Crystal & Symmetry & System & Theory & Remark & Result \\
\hline
Ta4Co7Ag & R-3m & -3% uniaxial strain along [1-100], other dimensions held & HSEsol & - & density of states within about 0.4 eV of the Fermi level 0.546 states/eV per atom; spin polarisation near the Fermi level 14.19 %; largest spin moment on one atom 2.083 μB \\
Hf2RuAl3 & P6_3/mmc, no. 194 & [11-20] axis strained uniaxially by +2.4% & HSE06 hybrid DFT & - & density of states within about 0.4 eV of the Fermi level 0.533 states/eV per atom; energy relative to the unstrained cell 5.401 meV/atom; uniaxial stress, positive in tension 4.537 GPa \\
CoNi2Sb8 & P-1 & - & AM05 & - & density of states within about 0.4 eV of the Fermi level 0.494 states/eV per atom \\
MgCdCu3Sn & P6_3mc, no. 186 & with the lattice vectors of MgCdCu3Ga & DFT (PBEsol) & - & density of states within about 0.4 eV of the Fermi level 0.239 states/eV per atom \\
Ta4Ru2NiAl9 & P4mm, no. 99 & (001)-plane biaxial strain: -3% & DFT (PBEsol) & - & density of states within about 0.4 eV of the Fermi level 0.626 states/eV per atom; energy relative to the unstrained cell 17.16 meV/atom; mean in-plane stress, positive in tension -6.453 GPa \\
LaFeO3 & R-3c & spins up-down-up-down & PBEsol+SOC & - & density of states within about 0.4 eV of the Fermi level 0.911 states/eV per atom; largest orbital moment on one atom, in size 0.106 μB; energy relative to the parallel start 372.6 meV per Fe atom \\
BaFeCoP2 & I-4m2, no. 119 & - & DFT (PBEsol) & - & density of states within about 0.4 eV of the Fermi level 0.541 states/eV per atom \\
MoPt3Te8 & C2/m, no. 12 & - & r2SCAN+rVV10 & doubtful: the average over energy may be far from the value at the Fermi level itself, and can even change the other way & density of states within about 0.4 eV of the Fermi level 0.424 states/eV per atom \\
VTi3S4Te4 & P3m1, no. 156 & - & r2SCAN+rVV10+SOC & - & density of states within about 0.4 eV of the Fermi level 0.513 states/eV per atom; largest spin moment on one atom 1.476 μB; largest orbital moment on one atom, in size 0.050 μB \\
RhIn2 & Fddd & - & DFT (PBEsol) & - & density of states within about 0.4 eV of the Fermi level 0.495 states/eV per atom \\
Ti5Ru7 & P-3m1, no. 164 & - & r2SCAN meta-GGA & - & density of states within about 0.4 eV of the Fermi level 1.025 states/eV per atom \\
NiGa4 & P3_121, no. 152 & - & DFT (PBEsol) & - & density of states within about 0.4 eV of the Fermi level 0.391 states/eV per atom \\